Simulation summary

3C-silicon carbide, vanadium dopant on a Si site, ground-state configuration in each charge state / DD-r²SCAN (remark: not checked against measurements) / isotropic elastic dipole in charge state -1 with the Fermi level at the VBM (positive for lattice expansion) 9.4 eV